Compound & Symmetry & Case & Functional & Remark & Result & measured \\
\hline
GeSi$_2$O$_6$ & C222 & under uniaxial strain of -1% in the [001] direction & GGA-PBE & - & cell parameter a 5.216 Å; b-axis lattice constant 9.187 Å; c-axis lattice parameter 5.667 Å; crystallographic density D$_x$ 2.749 g/cm3; mean nearest-neighbor separation 1.647 Å; avg. transverse strain ε$_T$ 0.432 % & - \\
Pt$_3$PdGeSi$_3$ & Pm & - & GGA-PBEsol & - & formation energy from the elements -0.7 eV per atom & - \\
scandium gallium oxide (ScGaO$_3$) & R3c & +2% (0001) biaxial strain, out-of-plane dimension fixed & GGA-PBE & - & direction-averaged in-plane stress σ$_{ip}$ (positive for tension) 8.268 GPa & - \\
delta-tungsten carbide & - & -3% (0001) biaxial strain, out-of-plane dimension fixed & GGA-PBE & - & mean nearest-neighbor separation 2.171 Å; shortest W nearest-neighbour distance 2.171 Å; distance from W to its farthest first-shell neighbor 2.171 Å & - \\
GaAlSeS & P3m1 & - & MACE-MPA-0+D3(BJ) (machine-learned potential) & - & frequency of the lowest Γ-point optical mode (negative values denote imaginary frequencies) 28.90 cm-1 & - \\
Zn3Sb2 & Pn-3m & - & GGA-PBEsol & - & atomic volume 24 Å³ per atom & - \\
willemite-II silicon nitride & - & under uniaxial strain of +1.5% in the [001] direction & GGA-PBE & - & crystallographic density D$_x$ 3.394 g/cm3; mean nearest-neighbor separation 1.757 Å; shortest N nearest-neighbour distance 1.757 Å; distance from N to its farthest first-shell neighbor 1.760 Å; avg. transverse strain ε$_T$ -0.510 % & unstrained Si3N4 (β, P63/m): density = 3.1 g/cm³ (ceramic, hot-pressed) \\
In$_2$Ga$_2$SSe$_3$ & - & nanosheet, -1.5% in-plane biaxial strain & GGA-PBE & doubtful & electron affinity χ 4.0 eV & - \\
Al$_3$PAsSb & P3m1 & under an applied pressure of 8 GPa & PBEsol+D3 & without LO-TO splitting & maximum zone-center phonon frequency (no LO-TO splitting) 471 cm-1 & - \\
Hf3CN2 & Immm & - & GGA-PBEsol & - & crystallographic density D$_x$ 13.70 g/cm3; mean nearest-neighbor separation 2.256 Å; cell parameter a 3.207 Å; b-axis lattice constant 4.522 Å; c-axis lattice parameter 9.622 Å; avg. NN distance at the Hf site (6 neighbors) 2.266 Å & - \\
SnGeSSe3 & P3m1 & - & PBE+D3(BJ) & - & elastic stiffness constant C$_{44}$ 10.21 GPa; Poisson's ratio (Voigt–Reuss–Hill average) 0.264 & - \\
sodium lanthanum zirconium oxide (NaLaZr$_2$O$_6$) & Imm2 & +3.6% shear, axes [010] and [001] & GGA-PBE & - & strain energy 3.684 meV/atom; shear stress τ 2.360 GPa & - \\